rhombohedral Sn2Co3 (space group No. 166), (0001) plane strained biaxially by +1.5% | PBE (remark: doubtful) | strain energy per atom 4.828 meV atom⁻¹ | ⟨σ_∥⟩ (tension positive) 3.255 GPa
cubic Rh2Th (space group No. 227) | SevenNet-0 (machine-learned potential) | bulk modulus B_0 159 GPa
B2 AlCo (space group No. 221) | PBE | volume per atom 11.6 A^3/atom
Rh2NiAgAl12 (space group I4/mmm), at 2 GPa | r2SCAN | near-Fermi-level density of states (DOS, window half-width ≈ 0.4 eV) 0.321 states/eV per atom
orthorhombic Ti2TaZrSi4 (space group No. 47) | LDA | ΔH_f -0.53 eV/atom
ScBN2 (space group Cm), at 12 GPa | GLLB-SC | theoretical direct band gap 1.694 eV
monoclinic Ge3Si3N8 (space group No. 6) | PBE0@PBE | theoretical direct band gap 5.716 eV
W3VSi8 (space group P2/m) | MS2 (remark: doubtful: it includes the strain energy of another functional's geometry) | ΔH_f -0.23 eV/atom